Compound, System, Method, Remark, Shortest S–Zn bond length [angstrom], S-Zn bond length (max) [angstrom], H···acceptor distance of the hydrogen bond accepted from O [angstrom]
"zinc-blende ZnS(110) with mixed molecular and dissociated H₂S, one per top Zn, one third as SH and H", "surface S atom (bonded to 3 Zn; accepting an H bond from O; 2.0 Å below the adsorbate-free surface's top heavy atom) beside reacted atomic O (turned into OH (with H from the slab, on S)), coverage 0.82 per nm²", r²SCAN+rVV10, "the surface is metastable, as it has a lower form; other products may be lower", 2.30, 2.33, 1.98